Sn₃PbS₄ [Pm] was studied in r²SCAN+rVV10, where its mean electron mass equals 0.22 electron masses.